- YLi$_3$As$_2$ (P-3m1, No. 164): DFT-PBEsol modulus of rigidity (Hill average) 49.00 GPa, Young's modulus E in the Hill approximation 114.8 GPa, C$_{11}$ 132.5 GPa, C$_{12}$ 23.84 GPa, C$_{13}$ 23.05 GPa, C$_{33}$ 120.6 GPa
- rhombohedral BiAlO3 (R3c): DFT-PBEsol bulk modulus K 141 GPa